Formula, Case, Method, Remark, "Energy of solution of nitrogen from NH₃, releasing H₂O [eV per N]", Magnitude of the doping-induced change in the vacuum-level step [eV]
free-standing (1̄11) slab of monoclinic (P21/c) HfO₂ with 6 cation layers, "bare, doped with 2 N for O and 1 O vacancy per 44 Å² cell, dopants in the middle layers", PBEsol on r2SCAN+rVV10 geometries, not checked against measurements, 3.007, 0.27